DFT results

compound; functional; remark; log10 of the forward rate constant in s⁻¹ (200 °C, per site at unit coverages); log10 of the forward rate constant in s⁻¹ (300 °C, per site at unit coverages); log10 of the forward rate constant in s⁻¹ (400 °C, per site at unit coverages); log10 of the backward rate constant in s⁻¹ (300 °C, per site at unit coverages)
AlH2* + CuI* → AlH2I* + Cu* over the Al/Cu-terminated (101) face of theta-CuAl2; harmonic transition-state theory on rev-vdW-DF2; this method missed its lab check on barriers; 9.5; 10.0; 10.3; 11.2